- 4H-SiC (space group P63mc), N(C)-C(Si) pair, 4H polytype, charge state 0, point group Cs: r²SCAN interatomic distance d_C–C from the defect C, averaged over 3 adjacent C atoms 1.575 Å, average distance between the defect N atom and 3 neighboring Si atoms 1.771 Å, net integrated spin magnetization 1 μB